First-principles data

1. Sr2Ga3Al5 (space group P2): PBEsol min. Sr–1NN distance 3.311 Å, longest Sr–X distance (X = first-shell neighbor) 3.582 Å